First-principles data

| Crystal | Symmetry | System | Theory | Remark | Result | expt. |
|---|---|---|---|---|---|---|
| Fe₄Pd₄Pt₅ | I4/m, no. 87 | - | EAM (force field) | - | Hill shear modulus 67.26 GPa; E_Hill 184.3 GPa; elastic tensor component C11 291.1 GPa; elastic tensor component C12 200.7 GPa; elastic tensor component C13 210.9 GPa; elastic tensor component C33 300.7 GPa | - |
| Cr₂BiTe₆ | P3̄1m, no. 162 | spins ferromagnetic | PBEsol+SOC | - | DOS near E_F (about ±0.4 eV) 0.522 states/eV per atom; maximum spin magnetic moment on a single atom 2.631 μB; largest magnitude of the atomic orbital moment μ_L 0.024 μB | - |
| CuMoO4 | C2/c | - | HISS | - | maximum spin magnetic moment on a single atom 0.803 μB | - |
| Nb3CrAl2C2 | P3m1 | - | DFT (r2SCAN) | - | lowest zone-center optical phonon frequency (negative if imaginary) 89.31 1/cm | - |
| Li₂ScInS₄ | P222₁, no. 17 | - | DFT (r2SCAN) | - | m_e* 0.59 m₀ | - |
| ScMn₂Ga₄ | I4/mmm, no. 139 | - | v2-sregTM | - | magnetic moment 0.64 Bohr magnetons per atom | - |
| AgCu₂Sn₄ | C2/m, no. 12 | - | DFT (PBEsol) | - | cell volume per atom 20.6 Å3/atom | - |
| TaPtS2Se2 | P2/m | at 2 GPa | HSE06+D3(BJ) | - | calculated band gap 0.00 eV | - |
| CrFe2S4 | Cm | - | DFT (r2SCAN) | doubtful: the cells may be in different spin or electronic states, so their differences needn't come from the stated change | formation energy from the elements -0.61 eV per atom | - |
| C14H14Cl2N2OCd | P-1 | - | HSE06+D3 | - | calculated E_g (direct) 2.898 eV | - |
| CuGePSe | R3m | - | DFT (r2SCAN) | - | DOS near E_F (about ±0.2 eV) 0.131 states/eV per atom | - |
| As₂SSe₂ | C2/m, no. 12 | at 2 GPa | HSE06+D3(BJ) | - | R(589 nm) 49.39 %; index of refraction at 589 nm 5.179; index of refraction at 193 nm 1.166; k at 193 nm 2.163 | As2SSe2 (amorphous) at ambient pressure: refractive index = 2.7 (at 1550 nm) |
| B-Ta₂O₅ | - | -4.5% uniaxial strain along [100] | AK13 | doubtful | hole effective mass m_h* harmonically averaged over directions 9.041 m₀ | - |
| Ga₃Al₅PAs₇ | Pm, no. 6 | - | hybrid DFT (HSE06) | - | calculated band gap 1.95 eV | - |
| Mg₄Zn₃O₇ | R3m, no. 160 | -4.5% biaxial strain in the (11-20) plane | DFT (r2SCAN) | - | hole effective mass m_h* harmonically averaged over directions 1.252 m₀; E_strain 49.05 meV atom⁻¹; average of the two in-plane principal stresses (tension taken as positive) -19.25 GPa | - |
| MoZr2TiN2 | Amm2 | - | PET-OMat-S (machine-learned potential) | - | cell volume per atom 14.2 Å3/atom | - |
| AgLi₂IrH₆ | P3̄m1, no. 164 | - | DFT (r2SCAN) | - | m_e* 0.49 m₀ | - |
| Fe₂Co₃Al | C2/m, no. 12 | - | hybrid DFT (HSE06) | - | cell volume per atom 12.1 Å3/atom | - |
| Hf5Zn4Al | P4/mmm | - | DFT (r2SCAN) | - | formation energy from the elements -0.24 eV per atom | - |
| HfTiCo₂Ge₄ | P4mm, no. 99 | - | hybrid DFT (HSE06) | without LO-TO splitting | ω_max(Γ) 329 1/cm | - |
| GaAl4B3As8 | Cm | - | DFT (r2SCAN) | - | formation energy from the elements -0.21 eV per atom | - |
| La₂PdPtGe₂N₂ | P4̄m2, no. 115 | - | TM | - | DOS near E_F (about ±0.2 eV) 0.403 states/eV per atom | - |
| LuAgO₂ | P6₃/mmc, no. 194 | +1.12% shear strain between [0001] and [1-100] | DD-RSH-CAM | - | calculated band gap 4.32 eV | - |
| fergusonite LuNbO₄ | - | -2% uniaxial strain along [010] | r2SCAN+SOC | - | E_strain 3.315 meV atom⁻¹; uniaxial stress (+ tensile, − compressive) -4.556 GPa | - |